- PdV$_2$S$_5$ in C2/m: r2SCAN distance between the nearest palladium and sulfur atoms 2.32 Å, distance between the nearest vanadium and sulfur atoms 2.34 Å
- Ca$_2$Ir$_2$Si$_2$B in C2/m: r2SCAN distance between the nearest iridium and boron atoms 1.93 Å, distance between the nearest iridium and silicon atoms 2.39 Å, distance between the nearest calcium and boron atoms 2.72 Å
- C$_{14}$H$_{15}$FN$_4$O$_4$ in P$\bar{1}$: r²SCAN+rVV10 distance between the nearest hydrogen and nitrogen atoms 1.01 Å, distance between the nearest carbon and hydrogen atoms 1.08 Å, distance between the nearest carbon and oxygen atoms 1.23 Å, distance between the nearest carbon and nitrogen atoms 1.33 Å, first-neighbor distance r(C–C) 1.35 Å, distance between the nearest carbon and fluorine atoms 1.35 Å
- Sr3FeTa2O9 in C2/m: r²SCAN+U distance between the nearest tantalum and oxygen atoms 1.91 Å, distance between the nearest iron and oxygen atoms 2.07 Å, distance between the nearest strontium and oxygen atoms 2.78 Å
- ScRuPdAl in F-43m: r2SCAN distance between the nearest ruthenium and aluminum atoms 2.70 Å, distance between the nearest scandium and palladium atoms 2.70 Å, distance between the nearest scandium and ruthenium atoms 2.70 Å
- CsLiFeCl4 in P-1: r²SCAN+U+rVV10 distance between the nearest lithium and chlorine atoms 2.28 Å, distance between the nearest iron and chlorine atoms 2.34 Å, distance between the nearest cesium and chlorine atoms 3.50 Å
- NaLuBeSe3 in Cmcm: r2SCAN distance between the nearest beryllium and selenium atoms 2.22 Å, distance between the nearest lutetium and selenium atoms 2.76 Å, distance between the nearest sodium and selenium atoms 3.07 Å
- Sr$_3$Rh$_3$As$_2$ in Pnma: r2SCAN distance between the nearest rhodium and arsenic atoms 2.46 Å, distance between the nearest strontium and rhodium atoms 2.85 Å
- Ba5PI5 in C2/m: r²SCAN+rVV10 distance between the nearest barium and phosphorus atoms 3.10 Å, distance between the nearest barium and iodine atoms 3.43 Å
- Rh$_4$PdGa$_3$ in P4/mmm: r2SCAN distance between the nearest rhodium and gallium atoms 2.57 Å, distance between the nearest rhodium and palladium atoms 2.67 Å
- RaBi$_2$F$_{12}$ in P1: r2SCAN distance between the nearest bismuth and fluorine atoms 1.96 Å, distance between the nearest radium and fluorine atoms 2.69 Å
- ordered W$_{0.5}$Mo$_{0.5}$ in Cmmm: r2SCAN distance between the nearest tungsten and molybdenum atoms 2.74 Å
- La$_3$Fe$_4$CmO$_{12}$ in Pm: r²SCAN+U distance between the nearest iron and oxygen atoms 2.00 Å, Cm–O nearest-neighbor distance 2.35 Å, distance between the nearest lanthanum and oxygen atoms 2.40 Å
- ordered Mg$_{0.5}$Cd$_{0.5}$Br$_2$ in C2/m: r²SCAN+rVV10 distance between the nearest magnesium and bromine atoms 2.68 Å, distance between the nearest cadmium and bromine atoms 2.76 Å
- C15H12Br2N2O3 in Cc: r²SCAN+rVV10 distance between the nearest hydrogen and nitrogen atoms 1.02 Å, distance between the nearest hydrogen and oxygen atoms 1.02 Å, distance between the nearest carbon and hydrogen atoms 1.08 Å, distance between the nearest carbon and oxygen atoms 1.23 Å, distance between the nearest carbon and nitrogen atoms 1.29 Å, first-neighbor distance r(C–C) 1.38 Å
- DyNiBi in F-43m: r2SCAN distance between the nearest dysprosium and nickel atoms 2.78 Å, distance between the nearest nickel and bismuth atoms 2.78 Å
- NaBa$_2$CeS$_4$ in P2/m: r²SCAN+rVV10 distance between the nearest cerium and sulfur atoms 2.86 Å, distance between the nearest sodium and sulfur atoms 2.96 Å, distance between the nearest barium and sulfur atoms 3.10 Å
- Sr$_2$Ag$_3$Zn$_4$Ga in P$\bar{4}$m2: r2SCAN distance between the nearest silver and zinc atoms 2.61 Å, distance between the nearest zinc and gallium atoms 2.61 Å, distance between the nearest strontium and zinc atoms 3.41 Å
- Ba3Zn2Si2 in C2/m: r2SCAN first-neighbor distance r(Si–Si) 2.46 Å, distance between the nearest zinc and silicon atoms 2.54 Å, distance between the nearest barium and zinc atoms 3.31 Å
- Ag$_2$Au$_4$Sn in Cmmm: r2SCAN first-neighbor distance r(Au–Au) 2.78 Å, distance between the nearest silver and gold atoms 2.81 Å, distance between the nearest gold and tin atoms 2.85 Å
- CsBiGeS$_4$ in P2$_1$/c: r²SCAN+rVV10 distance between the nearest germanium and sulfur atoms 2.20 Å, distance between the nearest bismuth and sulfur atoms 2.74 Å, distance between the nearest cesium and sulfur atoms 3.45 Å
- A15 Fe in Pm-3n: r2SCAN first-neighbor distance r(Fe–Fe) 2.29 Å
- Pd$_5$PtGa$_2$ in Pbam: r2SCAN distance between the nearest palladium and gallium atoms 2.74 Å, first-neighbor distance r(Pd–Pd) 2.74 Å, distance between the nearest platinum and gallium atoms 2.74 Å
- K4PbSi2Se6 in C2: r²SCAN+rVV10 distance between the nearest silicon and selenium atoms 2.29 Å, distance between the nearest lead and selenium atoms 3.12 Å, distance between the nearest potassium and selenium atoms 3.17 Å
- Y6BTe5 in C2/m: r²SCAN+rVV10 distance between the nearest yttrium and boron atoms 2.62 Å, distance between the nearest yttrium and tellurium atoms 3.05 Å
- lithium lead uranium sulfide (Li2Pb2US6) in C2/m: r²SCAN+rVV10 distance between the nearest uranium and sulfur atoms 2.52 Å, distance between the nearest lithium and sulfur atoms 2.53 Å, distance between the nearest lead and sulfur atoms 2.83 Å
- RbUO$_3$F in P2$_1$/m: r2SCAN distance between the nearest uranium and oxygen atoms 1.84 Å, distance between the nearest uranium and fluorine atoms 2.44 Å, distance between the nearest rubidium and oxygen atoms 2.84 Å
- La$_2$Cu$_3$AgGa$_4$ in P$\bar{4}$m2: r2SCAN distance between the nearest copper and gallium atoms 2.44 Å, distance between the nearest silver and gallium atoms 2.57 Å, distance between the nearest lanthanum and gallium atoms 3.27 Å
- MnTeCl$_6$ in C2/m: r²SCAN+U+rVV10 distance between the nearest manganese and chlorine atoms 2.56 Å, distance between the nearest tellurium and chlorine atoms 2.56 Å
- Rb3La3PaSe8 in R-3m: r²SCAN+rVV10 distance between the nearest protactinium and selenium atoms 2.89 Å, distance between the nearest lanthanum and selenium atoms 3.01 Å, distance between the nearest rubidium and selenium atoms 3.46 Å
- YCu$_3$Te$_3$ in R$\bar{3}$: r2SCAN distance between the nearest copper and tellurium atoms 2.58 Å, distance between the nearest yttrium and tellurium atoms 3.06 Å
- Nowotny phase Nb$_5$Si$_3$N: r2SCAN distance between the nearest niobium and nitrogen atoms 2.20 Å, distance between the nearest niobium and silicon atoms 2.64 Å